The 30 In atoms in amorphous In-Ga-Zn oxide (In:Ga:Zn = 5:1:6) (defect-free, quenched sample 3) was studied in DFT-r2SCAN (remark: such values missed their lab check, which had only other elements; a learned potential made the glass), where its absolute indium-115 quadrupolar coupling C_Q averaged over all indium atoms equals 220 MHz, its ¹¹⁵In QCC C_Q (mean magnitude over the 3 atoms with an oxygen coordination number of 4) equals 376 MHz, its ¹¹⁵In QCC C_Q (mean magnitude over the 13 atoms with an oxygen coordination number of 5) equals 211 MHz and its ¹¹⁵In QCC C_Q (mean magnitude over the 14 atoms with an oxygen coordination number of 6) equals 195 MHz.
The reaction O-[C5H13O2Si]* + Hf(NMe2)4 → O-Hf(NMe2)3* + [C5H13O2Si]NMe2 (Hf(NMe2)4 = tetrakis(dimethylamido)hafnium) at a full inhibitor layer of trimethoxy(propyl)silane (bound by Si(nPr)(OMe)3 + H* → SiC5H13O2* + CH4O; 2.8 per nm²), less one molecule per cell, on amorphous SiO2 with 4.1 OH per nm² (1.45 nm² cell) was studied in optB88-vdW//r²SCAN+rVV10 (remark: not checked against measurements; an unconfirmed saddle; one patch of a glass that a learned potential made; the slab has a lower form), where its energy of the transition state with respect to the separated reactants equals 0.96 eV and its ETS − EIS, with the adsorbed state as initial state (IS) equals 2.20 eV.